Simulation summary

DFT (r2SCAN) gives Si4Ge3Sn [Cm] an electronic DOS in a window of about ±0.2 eV centered on the Fermi energy of 0.015 states/eV per atom.
HSE12s gives V2MoCr [F-43m, No. 216] an electronic DOS in a window of about ±0.2 eV centered on the Fermi energy of 0.819 states/eV per atom, a Fermi-surface average of vF of 5.214 10⁵ m/s, a single-crystal elastic constant C11 of 390.1 GPa, a single-crystal elastic constant C12 of 184.8 GPa and a single-crystal elastic constant C44 of -64.56 GPa.
DFT (PBEsol) predicts that TiTaNbIr [F-43m, No. 216] (biaxial ε∥ = -1%, (001) plane) has an electronic DOS in a window of about ±0.2 eV centered on the Fermi energy of 0.718 states/eV per atom, a Fermi-surface average of vF of 3.747 10⁵ m/s, an E_strain of 3.817 meV per atom and a mean in-plane stress (negative in compression) of -4.018 GPa.
hybrid DFT (HSE06) predicts that V3Mo2Ru [P4/mmm, No. 123] has an electronic DOS in a window of about ±0.2 eV centered on the Fermi energy of 0.464 states/eV per atom.
HSE12s+SOC gives VGe2 (vanadium digermanide) [I4/mmm, No. 139] (+5.4% shear deformation between [001] and [110]) an electronic DOS in a window of about ±0.2 eV centered on the Fermi energy of 0.328 states/eV per atom, a Fermi-surface average of vF of 6.247 10⁵ m/s, an E_strain of 20.86 meV per atom and a shear component of the stress tensor of 8.822 GPa.
hybrid DFT (HSE06) gives VW [Cmmm, No. 65] an electronic DOS in a window of about ±0.2 eV centered on the Fermi energy of 0.703 states/eV per atom and a Fermi-surface average of vF of 6.056 10⁵ m/s.
DFT-LDA gives W7Ag [C2/m, No. 12] an electronic DOS in a window of about ±0.2 eV centered on the Fermi energy of 0.507 states/eV per atom.
hybrid DFT (HSE06) gives Ti2CSi [P6_3/mmc, No. 194] (remark: doubtful) an electronic DOS in a window of about ±0.2 eV centered on the Fermi energy of 0.278 states/eV per atom.
HSE06+D3(BJ) predicts that Ti2SSe2Te [P3m1] has an electronic DOS in a window of about ±0.2 eV centered on the Fermi energy of 0.228 states/eV per atom, an isotropic shear modulus μ (Hill approximation) of 34.38 GPa, an isotropic Young's modulus in the Voigt–Reuss–Hill (VRH) scheme of 82.66 GPa, a single-crystal elastic constant C11 of 126.4 GPa, a single-crystal elastic constant C12 of 27.42 GPa and a single-crystal elastic constant C13 of 16.48 GPa.
rVV10 gives MoHf2S6 [R-3, No. 148] an electronic DOS in a window of about ±0.2 eV centered on the Fermi energy of 0.398 states/eV per atom, a spin polarization P close to the Fermi level of 94.45 %, an isotropic shear modulus μ (Hill approximation) of 25.83 GPa, an isotropic Young's modulus in the Voigt–Reuss–Hill (VRH) scheme of 64.04 GPa, a single-crystal elastic constant C11 of 126.4 GPa and a single-crystal elastic constant C12 of 26.71 GPa.
DFT (r2SCAN) predicts that MoSi2-type Ti2Pd has an electronic DOS in a window of about ±0.2 eV centered on the Fermi energy of 0.581 states/eV per atom and a Fermi-surface average of vF of 4.446 10⁵ m/s.
DFT (r2SCAN) predicts that Mo4Si2CN [P-3m1] has an electronic DOS in a window of about ±0.2 eV centered on the Fermi energy of 0.797 states/eV per atom.